Calculated properties

(110) FeNi3B2 surface in Fmm2, t_film = 3.6 Å by LDA (remark: not the ground state; doubtful: it includes the strain energy of another functional's geometry) -> surface formation energy 2.88 J/m²
(010) HfWO4 surface in Cmmm, t_film = 3.5 Å by LDA (remark: doubtful: it includes the strain energy of another functional's geometry) -> surface formation energy 1.42 J/m²
rock-salt ZnO in Fm-3m, (110) surface, 7.6 Å film by GGA-PBEsol -> surface formation energy 1.65 J/m²
(100) SiHfO4 surface in P4/nbm, t_film = 7.5 Å by SevenNet-l3i5 (machine-learned potential) -> surface formation energy 0.76 J/m²
InGaAlP3 in Imm2, (010) surface, 4.0 Å film by GGA-PBEsol (remark: doubtful: it includes the strain energy of another functional's geometry) -> surface formation energy 0.68 J/m²
PtNiSi2 in Pmc21, (010) surface, 17.6 Å film by GGA-PBE -> surface formation energy 1.97 J/m²
(111) fcc Ru surface, t_film = 6.5 Å by GGA-PBE -> surface formation energy 2.24 J/m²
(10-10) Li5Mg surface in P-62m, t_film = 9.1 Å by GGA-PBE (remark: doubtful: it includes the strain energy of another functional's geometry) -> surface formation energy 0.52 J/m²
(010) Si5C2Ge3 surface in Cm, t_film = 5.3 Å by r²SCAN (remark: doubtful: it includes the strain energy of another functional's geometry) -> surface formation energy 1.13 J/m²
(110) SnGeO4 surface in I4_1md, t_film = 7.0 Å by GGA-PBE -> surface formation energy 0.82 J/m²
(111) cubic BaF2 surface in Fm-3m, t_film = 14.5 Å by LDA (remark: doubtful: it includes the strain energy of another functional's geometry) -> surface formation energy 0.41 J/m²; vs measured: surface energy 0.28 J/m² (single crystal, (111) face, low temperature, cleavage)
(110) NiCu surface in Pm-3m, t_film = 10.0 Å by MEAM (force field) -> surface formation energy 1.23 J/m²
beta-BaZn2As2 in I4/mmm, (101) surface, 11.7 Å film by GGA-PBEsol -> surface formation energy 0.64 J/m²
La3ScIn2 in P-3m1, (10-10) surface, 14.4 Å film by PET-MAD-S 1.6 (machine-learned potential) -> surface formation energy 0.97 J/m²
(100) Ti2GeSi3 surface in C2, t_film = 6.3 Å by GGA-PBEsol -> surface formation energy 1.99 J/m²
(100) TaNb3N4 surface in Imm2, t_film = 4.4 Å by GGA-PBE (remark: doubtful: it includes the strain energy of another functional's geometry) -> surface formation energy 2.64 J/m²
(100) YCuAsP surface in P4/nmm, t_film = 7.6 Å by r²SCAN (remark: doubtful: it includes the strain energy of another functional's geometry) -> surface formation energy 1.29 J/m²
(100) CoNi2Si6 surface in I4/mmm, t_film = 5.7 Å by r²SCAN (remark: doubtful: it includes the strain energy of another functional's geometry) -> surface formation energy 1.75 J/m²
ZrTi3O8 in Cmmm, (100) surface, 9.7 Å film by rigid-ion Morse (force field) -> surface formation energy 1.82 J/m²
Al5InP3As3 in Cm, (010) surface, 6.0 Å film by LDA (remark: doubtful: it includes the strain energy of another functional's geometry) -> surface formation energy 1.01 J/m²
(001) IrPtSi2 surface in P2_1/m, t_film = 6.0 Å by GGA-PBEsol -> surface formation energy 2.05 J/m²
(11-20) CdHgSTe surface in R3m, t_film = 8.7 Å by PET-OMat-S (machine-learned potential) -> surface formation energy 0.10 J/m²
(110) chalcopyrite MgSnAs2 surface, t_film = 6.5 Å by GGA-PBEsol -> surface formation energy 0.65 J/m²
chalcopyrite CdGeAs2 in I-42d, (110) surface, 6.3 Å film by MS2 (remark: doubtful: it includes the strain energy of another functional's geometry) -> surface formation energy 0.58 J/m²